DFT results

[DFT (r2SCAN)] amorphous InGaZnO4 generated with a cooling rate of 270 K/ps, O atom (bonded to 2 In and 1 Ga; to 2 In, 1 Ga and 1 Zn without the defect; 3.37 Å from the defect) at an O vacancy (charge +2; the missing O was bonded to 2 In and 1 Ga; nearest metals Ga at 2.1 Å, In at 2.4 Å, In at 2.8 Å, Ga at 3.5 Å and In at 3.8 Å) (remark: such values missed their lab check; a learned potential made the glass; includes a lasting rearrangement of the glass; the sign means little, as η is near 1): quadrupole coupling C_Q of ¹⁷O = -4.93 MHz, field-gradient asymmetry η = 0.97